| compound | symmetry | system | theory | result | expt. |
|---|---|---|---|---|---|
| LaFe2 | Fd-3m | spins ferromagnetic | DFT-r2SCAN | density of states within about 0.2 eV of the Fermi level 0.935 states/eV per atom; spin polarisation near the Fermi level -55.07 %; largest spin moment on one atom 2.432 μB | - |
| Co₁₂Mn₁₆Ho | I4̄3m | - | DFT-PBE | volume 11 Å³/atom | - |
| ZrSi₅N₈ | Pm | - | GFN1-xTB (tight binding) | transverse speed of sound in a polycrystal 3.932 km/s; elastic Debye temperature 574.4 K | - |
| GaHgLa | P6̄m2 | - | DFT-PBEsol | lattice constant a 4.682 Å; lattice constant c 3.835 Å; density 9.332 g/cm³; mean distance to the nearest neighbour 2.907 Å | - |
| wurtzite ZnTe | P6₃mc | - | DFT-PBEsol | elastic constant C33 99.76 GPa; elastic constant C44 19.50 GPa; Poisson's ratio (Hill average) 0.297; longitudinal speed of sound in a polycrystal 3.782 km/s; transverse speed of sound in a polycrystal 2.034 km/s; elastic Debye temperature 222.8 K | ZnTe (F-43m): Poisson's ratio 0.31, longitudinal speed of sound 3.8 km/s (298 K); ZnTe (zincblende, F-43m): Debye temperature 223 K (from elastic constants, low-temperature limit) |
| HfZrO4 | Pc | +0.8% biaxial strain in the (001) plane | DFT-r2SCAN | longest distance from Zr to its first shell of neighbours 2.270 Å; strain normal to the (001) plane -0.536 % | - |
| ordered GaP₀.₅As₀.₅ | P4̄m2 | - | PBE+D4 | elastic constant C33 121.0 GPa; elastic constant C44 61.12 GPa; Poisson's ratio (Hill average) 0.244; Vickers hardness (empirical estimate) 7.226 GPa; longitudinal speed of sound in a polycrystal 5.442 km/s; transverse speed of sound in a polycrystal 3.165 km/s | - |
| Ba₃Si₆N₄O₉ | P3 | -3% biaxial strain in the (0001) plane | DFT-PBEsol | energy relative to the unstrained cell 18.16 meV/atom; mean in-plane stress, positive in tension -6.715 GPa | - |